crystal, system, functional, remark, result
glassy O66.67Si33.33, "bromine at an interstitial site, arithmetic mean over sites", DFT-HSE06, this method missed its lab check; a learned potential made the glass; HSE06 spreads holes too much in silica; often inside a band, vertical CTL (0 → +1) vs. VBM -0.11 eV; energy separation from the vertical 0 → +1 level up to the conduction band edge 7.59 eV
amorphous ZrO2, "Pd on Zr's site, mean over sites", DFT-HSE06, this method missed its lab check; a learned potential made the glass; only 3 of 6 sites gave a value; often inside a band, vertical CTL (-3 → -4) vs. VBM 5.40 eV; energy separation from the vertical -3 → -4 level up to the conduction band edge -0.15 eV